According to DFT (r2SCAN), In₅Rh₂Mg₄ [P2/m, No. 10] has a stiffness coefficient c46 of 4.7 GPa.

According to DFT (r2SCAN), AuRhLa₂ [Amm2, No. 38] has a K0 of 72 GPa.